Simulation summary

compound  space group  method  remark  E_form [eV atom⁻¹]
MgCd3S2Se2  No. 8  DFT (PBEsol)  -  -0.77
rhombohedral BiAlO3  No. 161  DFT (PBE)  -  -2.05
GeSb2SeTe3  R3m  DFT-LDA  doubtful: it includes the strain energy of another functional's geometry  -0.11
Ga2Al3  No. 12  r2SCAN meta-GGA  doubtful: it includes the strain energy of another functional's geometry  0.08
TiTaCN  No. 160  PET-MAD-S 1.6 (machine-learned potential)  -  -1.29
HfZrCN  No. 156  PET-MAD-S 1.6 (machine-learned potential)  -  -1.43
YRe2GeC  No. 63  DFT (PBEsol)  -  -0.31
full-Heusler NbFe2Al  -  r2SCAN meta-GGA  doubtful: it includes the strain energy of another functional's geometry  -0.24
GaAlSbAs  No. 24  PET-OMAD-S (machine-learned potential)  -  -0.23
Bi2Sb2S3Te2Se  No. 8  PET-OMAD-S+D3(BJ) (machine-learned potential)  -  -0.30
TlIn  No. 74  MACE-MPA-0 (machine-learned potential)  -  0.01
SnPtS2Se2  No. 12  r2SCAN+rVV10  doubtful: it includes the strain energy of another functional's geometry  -0.48
orthorhombic zinc silicon nitride  No. 33  DFT (PBE)  -  -0.77
Ge3As4  P-43m  DFT (PBE)  -  0.00
B5N2P3  No. 44  r2SCAN meta-GGA  doubtful: it includes the strain energy of another functional's geometry  -0.39
Cs2KRbS6  No. 8  PBEsol+D3  -  -1.20